DFT results

[optB88-vdW] Ca2MgCoRh in C2/c (remark: doubtful: it includes the strain energy of another functional's geometry): energy of mixing from Ca2MgRh2 and Ca2MgCo2 in the Immm structure = 0.264 meV/atom
[HSE06] Zn4O3S in I-42m, (100) surface, 7.2 Å film: calculated band gap = 1.2 eV
[r²SCAN] LaPtCu4 in P-6m2, Ni_Pt center, 1 in 6: substitution energy = 1.3 eV
[PET-OMat-S (machine-learned potential)] Zr6FeSn2 in P-62m: volume = 21 Å³/atom